Si occupying one C site near the interface between (1-100)-oriented 4H-SiC and its SiO2 overlayer, 4H-SiC side of interface 1, depth 1.9 Å, site with 4 Si neighbors
functional: HSE06
remark: one site in one model; shallow levels aren't counted
equilibrium charge state for E_F = E_VBM of 4H-SiC: 1 e
stable charge state for E_F at the 4H-SiC conduction band minimum: 0.00 e